Calculated properties

r²SCAN run on SnHgS2 (space group P-3m1, no. 164) finished: lowest optical phonon at the zone centre (negative if imaginary) = 16.45 cm⁻¹